With r2SCAN+rVV10, we obtain for an N atom (in C10H18HfNO; bonded to 2 C and Hf) of the adsorbed product of the step O-Hf(C5H5)(NMe2)2* + iPrOH → O-Hf(C5H5)(NMe2)(OiPr)* + HNMe2 (earlier: HfCp(NMe2)3 binds at O-H and loses NMe2 as HNMe2) on low-cristobalite SiO2 (101) facet terminated by single silanols at 4.9/nm² (at a coverage of 0.61/nm²) (remark: the product may have lower forms) a N–C bond length of 1.45 Å, a N–Hf bond length of 2.03 Å and a z coordinate relative to the highest non-hydrogen atom of the slab without adsorbate of 2.0 Å.
Calculations on an interstitial B segregant at a Σ9 symmetric tilt grain boundary in BCC Mo (boundary plane (114), tilt axis [1-10]) (one B atom per 0.21 nm² of GB area, tension normal to the GB at 0 K, lateral lattice parameters fixed, 36-site bicrystal, minimum width 4.5 Å, GB spacing 14 Å) with PBEsol (remark: not checked against measurements; usually a few % past an instability) yield a highest normal stress reached in ideal tensile deformation of 41.9 GPa.